DFT results

With r2SCAN, we obtain for Li2CuCl4 [C2/m] a magnetic moment of 0.00 μB/atom. With r2SCAN+U, we obtain for orthorhombic Co3U2O8 [Pnnm] a magnetic moment of 0.00 μB/atom.